- LuDy2Fe4Ge4 [Immm]: DFT (PBE) energy of formation -0.48 eV/atom